DFT results

[r2SCAN+rVV10] adsorbed Co monomer on compressively strained Pt(111) (3%, biaxial): closest Pt separation at the energetically most favourable adsorption site = 2.43 Å, adatom z coordinate at its ground-state site, with the clean surface's topmost atom at z = 0 = 1.93 Å, q_Bader at the most stable adsorption site = 0.67 e, abs(μ_spin) on the adatom (Hirshfeld, lowest site) = 2.46 Bohr magnetons, E_hcp − E_fcc = 0.007 eV